DFT results

Within DFT (r2SCAN), Sb migration by the interstitial mechanism in HfC in Fm-3m is found to have a net atomic charge of Sb from Bader analysis, lowest-energy state of -0.96 e, a m_Sb, lowest-energy state of 0 Bohr magnetons, a ground-state relaxation volume of 33.0 Å^3, a shortest Sb-Hf distance in the lowest-energy state of 2.57 Å and a shortest Sb-C distance in the lowest-energy state of 2.71 Å.
A Sb atom (in C4H9O2Sb; bonded to 2 O, and to O of the surface) of the adsorbed product of the step O-Sb(OEt)2* + H → O-Sb(OEt)(OCHMe)* + H2 (earlier: Sb(OEt)3 binds at O-H and loses OEt as EtOH) on SiO2(101) (α-cristobalite, single SiOH: 4.9 nm⁻²) (surface concentration Γ = 0.61 nm⁻²) was studied in r²SCAN on r²SCAN+rVV10 geometries (remark: the product may have lower forms), where its Q_Bader of Sb (ground state) equals 1.93 e and its ground-state local spin moment of Sb equals 0.03 Bohr magnetons.
Within DFT (r2SCAN), Sb substituting for W in amorphous Ni55W45 (averaged over sites) (remark: a learned potential made the glass) is found to have a net Bader charge of Sb of -0.11 e, an atoms-in-molecules (AIM) volume of Sb of 18.0 Å^3, a μ(Sb) of 0 Bohr magnetons and a d_min(Sb–X), X = any neighbouring atom of 2.49 Å.
Sb substituting for Pd in amorphous Pd80Si20 (averaged over sites) was studied in DFT (r2SCAN) (remark: a learned potential made the glass), where its net Bader charge of Sb equals 0.56 e, its atoms-in-molecules (AIM) volume of Sb equals 17.6 Å^3, its μ(Sb) equals 0 Bohr magnetons and its d_min(Sb–X), X = any neighbouring atom equals 2.63 Å.
an added Sb atom in a-Ta75Si25 (atom relaxed after insertion at the largest voids, unweighted mean over sites) was studied in DFT (r2SCAN) (remark: a learned potential made the glass), where its Bader charge of Sb at the saddle point of the lowest-barrier hop equals -0.87 e, its Bader volume of Sb at the transition state of the easiest hop equals 22.3 Å^3, its local magnetic moment of Sb at the transition state of the lowest-barrier jump equals 0 Bohr magnetons and its Sb nearest-neighbor distance in the transition state of the easiest hop equals 2.60 Å.
Within DFT (r2SCAN), the Sb_{Ge}-V_{Ge} associate in rutile GeO2 in No. 136 (charge -3, atom: Sb with 6 O at 1.86 to 2.05 Å, part of the defect) is found to have a QTAIM atomic charge of Sb in the ground state of 3.12 e.
an added Sb atom in a-Ta50C25N25 (atom relaxed after insertion at the largest voids, unweighted mean over sites) was studied in DFT (r2SCAN) (remark: a learned potential made the glass), where its Bader partial charge of antimony at rest, not at the saddle point equals -0.42 e, its V_Bader(Sb) at the energy minimum equals 21.9 Å^3, its magnetic moment of Sb at its equilibrium site equals 0 Bohr magnetons and its d_min(Sb–X) at rest, X = any neighbouring atom equals 2.43 Å.
Within DFT (r2SCAN), vacancy-assisted Sb migration in cubic TiC in No. 225 (on the Ti sublattice, in a pair with one Ti vacancy) is found to have a q_Bader(Sb) at the transition state of 0.85 e, a local magnetic moment on Sb in the transition state of 0 Bohr magnetons, a relaxation volume ΔV_rel at the transition state of 11.1 Å^3, a shortest Sb-C interatomic distance at the saddle point of 2.13 Å and a shortest Sb-Ti interatomic distance at the saddle point of 2.61 Å.